DFT results

compound	space group	case	method	remark	result
Y2Ni2Ga	Immm	(010) surface, 5.3 Å film	PET-OMat-S (machine-learned potential)	-	surface energy σ 1.26 J m⁻²
W2SnS5Te	Cm	sheet, 1 layer	HISS	doubtful	valence band maximum below the vacuum level 6.36 eV
YRhBi2	P4/nmm	neutral Vac_Y, 32-atom supercell	HSE06	-	DOS within ~0.4 eV of E_F 0.521 states/eV per atom
Zr3NbC4	Cmmm	neutral Vac_C (next to 1 Nb and 5 Zr), 32-atom supercell	HSE06	-	DOS within ~0.4 eV of E_F 0.189 states/eV per atom
Hg5ZnSeTe5	P1	Sb_Te (site 4 of 5), 1/15 substitution	r2SCAN-L	doubtful: it includes the strain energy of another functional's geometry	substitution energy 1.05 eV
L10 AuCu	P4/mmm	Pt substituting for Cu, 1 in 16	HSE06	-	DOS within ~0.4 eV of E_F 0.233 states/eV per atom
IrCoCuAl(110) slab	F-43m	4.1 Å thick film	vdW-DF	-	work function φ 4.57 eV
SrCuMnTe3(010) slab	P2_1/m	8.3 Å thick film	PBEsol	-	work function φ 4.12 eV
Hf4CN	Cmmm	-	r²SCAN	-	atomic volume 15.7 A^3/atom
A15 Ta3Au	-	Zr_Ta, 1/24 substitution	HSE06	doubtful: it includes the strain energy of another functional's geometry	substitution energy -0.30 eV
NaH4O2I	P-1	Se substituting for I, 1 in 6	DD-RSH-CAM	doubtful	calculated largest energy gap near the Fermi level 4.061 eV
HfZrAg	P4/mmm	-	LDA	-	DOS within ~0.2 eV of E_F 0.537 states/eV per atom
Mg2Pd5Al	Pbam	-	HISS	-	calculated electronic band gap 0.00 eV
BaMoO4(001) slab	P2_1/m	22.4 Å thick film	HSE06	-	valence band maximum below the vacuum level 6.65 eV
InSiTe3	P-31m	Co_Te, 1/18 substitution	r²SCAN	-	total magnetization of the cell 1 μB; maximum atom-resolved spin moment 1.508 μB
Gd6AsO8	Cm	far pair	PBEsol	-	shortest As–As distance 3.895 Å